Calculated properties

crystal & space group & case & functional & remark & result \\
\hline
the gas-phase dissociative ionization e⁻ + AsH(NEtMe)2 → AsH(NEtMe) + NEtMe⁺ (rearranged) + 2 e⁻ & - & - & ωB97M-V//ωB97X-D3(BJ) & not checked against measurements & thermodynamic energy threshold E$_{thr}$ at 0 K 7.45 eV \\
the reaction SiH3CH3* → CH3* + SiH3* on Si-terminated Mo3Si(110) precovered with 3.0 CO per nm² & - & 1.35 nm² cell & harmonic transition-state theory on rev-vdW-DF2 & this method missed its lab check on clean surfaces' barriers & log10 of the forward rate coefficient in s⁻¹ at 200 °C 3.4; log10 of the forward rate coefficient in s⁻¹ at 300 °C 5.0; log10 of the forward rate coefficient in s⁻¹ at 400 °C 6.1; log₁₀(k_−1/s⁻¹), reverse step, per site with θ = 1 for each reacting adsorbate, T = 300 °C 5.5; log10(reaction probability per collision from the gas) at 300 °C, site blocking by the layer ignored -0.2 \\
adsorbate cyclo[C(CHCH$_{3}$)CHCHCHCH] on a CoSi$_{2}$(110) slab with Co and Si both in the terminating layer & - & - & detailed balance with unit sticking on rev-vdW-DF2 & this method missed its lab check on binding energies & log₁₀ of the desorption rate coefficient in s⁻¹ at 200 °C -3.1; log₁₀ of the desorption rate coefficient in s⁻¹ at 300 °C 0.9; log₁₀ of the desorption rate coefficient in s⁻¹ at 400 °C 3.8 \\
bixbyite In$_{2}$O$_{3}$ & - & O$_\text{i}$–Hf$_\text{In}$ center, most favourable atomic arrangement for each defect charge & HSE06 & not checked against measurements & lowest principal value of the defect elastic dipole, q = -1, Fermi energy at the valence-band maximum (expansion positive) 3.3 eV; elastic dipole tensor, middle principal component, q = -1, E$_{F}$ at VBM, positive if the defect expands the lattice 8.4 eV; highest elastic dipole principal value for the defect with charge -1, Fermi level at the top of the valence band (expansion positive) 9.3 eV \\
bulk CuCl & F-43m & etch reaction CuCl(s) + 2 NMe3(g) → CuCl(NMe3)2(g) & rev-vdW-DF2//r²SCAN+rVV10 & only r2SCAN+rVV10 has a lab check's verdict & overall reaction energy, normalized per atom removed 0.02 eV \\
the aqueous cleavage of the Si-O bond of Si(OH)2-O in the ring Si(OH)2O(SiH2O)2 (a cluster model of strained SiO2) by two HF & - & 3 further explicit waters, etchant at 1 mol/L, its parts already together, an alternative to the lowest path found, associative path & ωB97M-V/SMD//B3LYP-D4 & this method missed its lab check & free energy of activation ΔG$_{act}$ (25 °C, max. rise from reactants or any prior minimum) 59.2 kJ mol⁻¹ \\
OH-terminated amorphous InGaZnO$_{4}$ (6.9 OH nm⁻²) & - & reaction O-SiH(NMe2)2* + H2O → O-SiH(NMe2)(OH)* + HNMe2 (co-reactant's ligand exchange; following O-H* + SiH(NMe2)3 → O-SiH(NMe2)2* + HNMe2; the grafted Si is bonded to one O of the surface), slab area 1.16 nm² per cell & transition-state theory on r²SCAN+rVV10 & this method missed its lab check on barriers; a higher saddle may lie on the way; one patch of a glass that a learned potential made & log10 of the rate constant (s⁻¹) for reaction from the adsorbed state at 300 °C 4.8; log10 of the rate constant (s⁻¹) for reaction from the adsorbed state at 400 °C 6.0 \\
clean (111) surface of copper & - & surface Cu atom (bonded to 9 Cu, and to C of the adsorbate; 0.1 Å above the adsorbate-free surface's top heavy atom; one of 3 alike) beside the adsorbed product of the step AlMe2(OiPr) → AlMe(OiPr)* + Me*, adsorbed at a surface density of 1.14 × 10¹⁴ per cm² & PBEsol ΔSCF on r²SCAN+rVV10 geometries & its lab check passed, but had no case like this; the product may have lower forms & Cu 2p3/2 BE (vs. E$_{F}$, one-point calibration to experiment) 932.65 eV; Cu 2p3/2 relative binding energy (substrate line set to zero) -0.17 eV \\